Simulation summary

Crystal & Space group & Method & ΔH$_f$ [eV/atom] & expt. \\
\hline
rhombohedral RhPS & R3, #146 & DFT-PBE & -0.8 & - \\
tetragonal Li$_3$CuH$_5$ & P4/mbm, #127 & DFT-r2SCAN & -0.2 & - \\
monoclinic Hf$_2$(CN$_2$)N$_2$ & C2/m, #12 & r2SCAN+rVV10 & -1.3 & - \\
triclinic manganese(III) sulfate (Mn$_2$(SO$_4$)$_3$) & P$\bar{1}$, #2 & r2SCAN+U & -1.7 & Mn2(SO4)3 (phase not stated): formation enthalpy -1.701 eV/atom (298 K) \\